DFT results

Interstitial Hf (Hf_i) in elemental silicon (net spin 2 μB at charge +2 and 3 μB at charge +1) was studied in r2SCAN (remark: the spin is unsure; such values missed their lab check), where its relaxation energy (charge +2, from the geometry of charge +1) equals 0.07 eV, its Huang Rhys factor (charge +2, from the geometry of charge +1) equals 2.7, its effective phonon energy (charge +2, along the +2/+1 configuration coordinate) equals 26 meV, its relaxation energy (charge +1, from the geometry of charge +2) equals 0.07 eV, its Huang Rhys factor (charge +1, from the geometry of charge +2) equals 2.5 and its effective phonon energy (charge +1, along the +2/+1 configuration coordinate) equals 27 meV.
Cd on Si's site in beta-Si3N4 (space group P63/m) (net spin 1 μB at charge +1 and 2 μB at charge 0) was studied in DD-r2SCAN (remark: the spin is unsure; a lower electronic state was found; such values missed their lab check), where its relaxation energy (charge 0, from the geometry of charge +1) equals 4.23 eV.
Within HISS, S on C's site in 4H-SiC (space group P63mc) (on the hexagonal site of C, net spin 0 μB at charge +2 and 1 μB at charge +1) (remark: from an extrapolated curve; such values missed their lab check) is found to have a relaxation energy (charge +1, from the geometry of charge +2) of 0.54 eV and a Huang Rhys factor (charge +1, from the geometry of charge +2) of 10.
Within DD-r2SCAN, a vacancy of O in HfO2 (space group Pca21) (on the O site with 4 Hf neighbours at a mean 2.18 Å, net spin 1 μB at charge -1 and 0 μB at charge -2) (remark: such values missed their lab check) is found to have a relaxation energy (charge -1, from the geometry of charge -2) of 0.82 eV, a Huang Rhys factor (charge -1, from the geometry of charge -2) of 24, an effective phonon energy (charge -1, along the -1/-2 configuration coordinate) of 26 meV, a relaxation energy (charge -2, from the geometry of charge -1) of 0.75 eV, a Huang Rhys factor (charge -2, from the geometry of charge -1) of 21 and an effective phonon energy (charge -2, along the -1/-2 configuration coordinate) of 26 meV.